MgZn2Si3N6 (Cm) was studied in PBE+D3 (remark: doubtful: it includes the strain energy of another functional's geometry), where its energy of mixing from ZnSiN2 and MgSiN2 in the R3m structure equals -8.411 meV/atom.